Computed values

With PBEsol ΔSCF on r2SCAN+rVV10 geometries, we obtain for a Cl atom (in ClHSi; bonded to Si, and to Ru of the surface) of reacted SiH2Cl2 (split into ClHSi (on O and Ru), H (on Ru) and Cl (on Ru)) on O(2×2)/Ru(0001) surface with hcp-site O at 1/4 ML coverage (0.99 nm⁻² coverage) (remark: not checked against measurements; other products may be lower) a core-level Cl 2p3/2 binding-energy shift (relative to Cl bonded to Si in gaseous SiH2Cl2, after adding the adsorbate-free surface's work function) of -2.27 eV.
With a collision-limit estimate on PBE0-D3(BJ), we obtain for the gas-phase reaction La(OAc)3 → La(OAc)2 + OAc (remark: not checked against measurements; the functionals disagree widely) a log10 of an upper bound on the high-pressure rate constant in s⁻¹ (200 °C) of -42.4, a log10 of an upper bound on the high-pressure rate constant in s⁻¹ (300 °C) of -31.6 and a log10 of an upper bound on the high-pressure rate constant in s⁻¹ (400 °C) of -24.1.
With DFT-r2SCAN, we obtain for P trapped at a vacancy of Ru in RuAl (Pm-3m) (P next to 7 Ru and 4 Al, one Al atom moved from its own site to a site of Ru) (remark: not checked against measurements) a binding energy of interstitial P to the vacancy (positive if they attract, without zero-point energy) of 4.81 eV and a binding energy of interstitial P to the vacancy (positive if they attract, with zero-point energy) of 4.86 eV.
With r2SCAN+rVV10, we obtain for HfCp(NMe2)3 adsorbed on bare MgO(100) (undissociated, 0.71 molecules/nm²) a shortest bond from adsorbate N to surface Mg of 2.57 Å, a largest change in Hf-N bond length on adsorption of 0.081 Å, a largest change in Hf-C bond length on adsorption of 0.028 Å and a largest change in C-N bond length on adsorption of 0.019 Å.
Calculations on Pbca-phase Hf0.5Zr0.5O2:Nb (Nb on 12.5% of cation sites) with compensating cation vacancies on 3.12% of cation sites (fully relaxed Zr14Hf13Nb4O64 supercell, one special quasi-random structure) with r2SCAN+rVV10 yield a mean Bader charge of Nb of 2.86 e, a mean Bader charge of Hf of 2.73 e, a mean Bader charge of Zr of 2.69 e and a mean Bader charge of O of -1.32 e.
With harmonic transition-state theory on rev-vdW-DF2, we obtain for SiCl* + H* → HCl* + Si* on tetragonal MoSi2 (112), Si-terminated surface (remark: this method missed its lab check on barriers; the surface itself rearranges) a log10 of the forward rate constant in s⁻¹ (200 °C, per site at unit coverages) of -1.8, a log10 of the forward rate constant in s⁻¹ (300 °C, per site at unit coverages) of 0.8, a log10 of the forward rate constant in s⁻¹ (400 °C, per site at unit coverages) of 2.7 and a log10 of the backward rate constant in s⁻¹ (300 °C, per site at unit coverages) of 9.5.
With scalar-relativistic Hartree-Fock, we obtain for an isolated neutral Ar–Y atom pair (lowest state found, impact parameter b = 0, vs. Ecm) (remark: not checked against measurements) a distance of closest approach (at 1000 eV) of 0.547 Å and a distance of closest approach (at 3000 eV) of 0.3738 Å.
Calculations on Si-doped monoclinic ZrO2 (space group P21/c), 6.25% of cation sites, with the dopants filling adjacent cation planes one after another normal to the b axis of the polar phase (Zr30Si2O64 supercell, zero stress) with DFT-PBEsol (remark: not checked against measurements) yield a mean optical permittivity of 5.19.